Simulation summary

HSE06-D3(BJ)//r2SCAN+rVV10 run on α-quartz SiO2(10-10) with 7.6 vicinal silanols per 100 Å², etch step (*O)3Si(OH) + H2O(g) → (*O)2Si(OH)2 + *OH (H2O breaking the Si-O back bond), 1.31 nm² surface cell finished: calculated gap of the thin slab with its surface states (before the step) = 7.54 eV, highest occupied level of the slab (before the step, relative to vacuum) = -9.41 eV, lowest unoccupied level of the slab (before the step, relative to vacuum) = -1.87 eV, calculated gap of the thin slab with its surface states (at the transition state) = 7.23 eV, calculated gap of the thin slab with its surface states (with the products adsorbed) = 7.49 eV
HSE06-D3(BJ)//r2SCAN+rVV10 run on Ge(100)-(2×1), with one H on each dimer atom, etch step (*Ge)2(*GeH)GeF + F2(g) → (*Ge)2GeF2 + *GeHF (F2 breaking the Ge-Ge dimer bond), 1.28 nm² cell (remark: its k-points omit Γ, so the gap may be too wide) finished: calculated gap of the thin slab with its surface states (before the step) = 1.75 eV, highest occupied level of the slab (before the step, relative to vacuum) = -5.41 eV, lowest unoccupied level of the slab (before the step, relative to vacuum) = -3.66 eV, calculated gap of the thin slab with its surface states (after the step, with any gaseous product gone) = 1.84 eV, highest occupied level of the slab (after the step, with any gaseous product gone, relative to vacuum) = -5.54 eV, lowest unoccupied level of the slab (after the step, with any gaseous product gone, relative to vacuum) = -3.70 eV